| formula | symmetry | system | method | remark | magnetic moment [μB/atom] |
|---|---|---|---|---|---|
| Cu2VAlO4 | P-3m1 | - | DFT-r2SCAN | - | 0.25 |
| Co2Pt | C2/m | spins parallel | DFT-r2SCAN | - | 1.36 |
| Hf2TiCrN4 | Pmm2, orthorhombic | biaxially strained by +0.8% in the (100) plane | DFT-HSE06 | - | 0.38 |
| BaAg2IrF8 | P2/m, monoclinic | - | DFT (LDA) | doubtful: the smearing may have much effect on the result | 0.02 |